Simulation summary

YAgZn<sub>2</sub> (No. 63) | r2SCAN | reflectance (450 nm) 50 % | reflectance (550 nm) 54 % | reflectance (633 nm) 59 % | reflectance (650 nm) 62 %